DFT results

CsRbHgGeSe4 in I222, no. 23 by DFT-LDA → formation energy -0.7 eV/atom
Pd2AgCu3 in P4/mmm, no. 123 by optB86b-vdW → volume 14 Å³/atom
BeHg2Zn2Se5 in I-4m2, no. 119 by rVV10 → volume 25 Å³/atom
Nb7Cr in Cmmm, no. 65 by GGA-PBEsol (remark: without LO-TO splitting) → highest zone-center phonon frequency 241 cm-1
Ba2ScAgO4 in P4/mmm, no. 123 by MACE-MPA-0 (machine-learned potential) → formation energy -2.6 eV/atom
Mg3Zn3S5Se in P3m1, no. 156 by r²SCAN → hole mass (harmonic mean over directions) 0.468 m_e
ordered Ca2Al1.5Ga0.5O5 in C2/m, no. 12 by r²SCAN → mean electron effective mass 0.42 m_e
CdAl4P4Se in R3m, no. 160 by GGA-PBEsol → bulk modulus 79 GPa
Zn8PdPt in P4/m, no. 83 by optB88-vdW → density of states within about 0.2 eV of the Fermi level 0.207 states/eV per atom
Hg3Zn2Te5 in I-4m2, +2.4% uniaxial strain along [001], other dimensions held by PET-OMAD-S+D3(BJ) (machine-learned potential) (remark: without LO-TO splitting) → highest zone-center phonon frequency 187 cm-1
CaPt2GaGe in I4mm, no. 107 by r²SCAN → density of states within about 0.2 eV of the Fermi level 0.525 states/eV per atom, Drude plasma energy (mean over directions) 4.867 eV, Drude plasma energy (in the basal plane) 5.002 eV, Drude plasma energy (along c) 4.584 eV, resistivity times mean free path, ρλ (mean over directions) 12.30 10⁻¹⁶ Ω m², resistivity times mean free path, ρλ (in the basal plane) 10.64 10⁻¹⁶ Ω m²
RhAsSe in P2_13, no. 198 by GW (G0W0 from r2SCAN) → calculated band gap 1.7 eV
TiMo2 in Cmmm by DFT-LDA → density of states within about 0.2 eV of the Fermi level 1.099 states/eV per atom
AlGaS2Te in Cc, no. 9 by GGA-PBEsol → volume 25 Å³/atom
LiAgB2O4 in I-4, no. 82 by MACE-MPA-0 (machine-learned potential) → volume 9 Å³/atom
In2AlP2As in P-3m1, no. 164 by GGA-PBEsol → phonon-limited resistivity at 300 K 39 μΩ cm
SrPdH4 in Immm, no. 71 by PET-OMAD-S (machine-learned potential) → volume 12 Å³/atom
Hf3Zn in Pm-3m, no. 221 by PET-OMat-S (machine-learned potential) → bulk modulus 105 GPa
RbAlAsH in P3m1 by PET-OMat-S (machine-learned potential) → bulk modulus 32 GPa
Hf3SnO8 in I-42m, no. 121 by DD-RSH-CAM → calculated band gap 6.7 eV
Pb2TiNbO6 in P4/mmm, no. 123 by mBEEF → density of states within about 0.2 eV of the Fermi level 0.247 states/eV per atom
Ta3MoSi2C2 in P3m1, no. 156 by r²SCAN → density of states within about 0.2 eV of the Fermi level 0.307 states/eV per atom
PtNi5Sn2 in I4/mmm, no. 139 by r²SCAN → formation energy -0.2 eV/atom
AlBN2 in P3m1, at 6 GPa by PBEsol0 → calculated band gap 6.2 eV
Ag3SO4F in P-43m, no. 215, under uniaxial strain of -1% in the [110] direction by GGA-PBEsol (remark: without LO-TO splitting) → highest zone-center phonon frequency 1026 cm-1
IrPTe in P213 by DFT-LDA → hole mass (harmonic mean over directions) 0.340 m_e, shear modulus (Hill average) 112.8 GPa, Young's modulus (Hill average) 280.9 GPa, elastic constant C11 381.8 GPa, elastic constant C12 84.66 GPa
CaAgZn2Al in Imm2, no. 44 by MACE-MPA-0 (machine-learned potential) → lowest optical phonon at the zone centre (negative if imaginary) 79.46 cm⁻¹
ScInN2 in I41/amd, at 10 GPa by HSE → calculated band gap 2.8 eV
ordered In0.25Al0.75Sb0.5As0.5 in Cm, no. 8, (010) biaxial strain, ε_∥ = +1.6%, ε_⊥ = 0 by r²SCAN → energy relative to the unstrained cell 6.140 meV/atom, mean in-plane stress, positive in tension 2.171 GPa
ordered CdSn0.5Ge0.5Br4 in P-1, no. 2 by r2SCAN+rVV10 → density 4.836 g/cm³, mean distance to the nearest neighbour 2.807 Å, lattice constant a 7.494 Å, lattice constant b 7.520 Å, lattice constant c 8.118 Å, mean distance from Ge to its 6 nearest neighbours 2.829 Å
KBaTa2O6 in Fm-3m, no. 225 by PET-OMat-S (machine-learned potential) → lowest optical phonon at the zone centre (negative if imaginary) 123.6 cm⁻¹
Rb2NaZnF6 in Fm-3m, no. 225 by HSE (remark: without LO-TO splitting) → highest zone-center phonon frequency 458 cm-1